Calculated properties

mBEEF run on Mg2SiO4 (Cmc21), Mo replacing Si (Mo_Si), 1 of 6 replaced finished: total spin magnetic moment of the cell = 2 μB
revPBE0 run on Ga3AlN3P (Pm), neutral Ga vacancy (site 1 of 3), 32-atom cell (remark: doubtful) finished: total spin magnetic moment of the cell = 0.500 μB, highest spin magnetic moment among all atomic sites = 0.192 μB
WC run on Ca2Ta2O7 (Fd-3m), Re substituting for Ca, 1 in 8 finished: total spin magnetic moment of the cell = 5 μB, highest spin magnetic moment among all atomic sites = 3.823 μB
GGA-PBEsol run on Cd6S2Se3Te (Cm), As substituting for Se (site 2 of 3), 1 in 9 (remark: doubtful) finished: total spin magnetic moment of the cell = 0.207 μB, highest spin magnetic moment among all atomic sites = 0.022 μB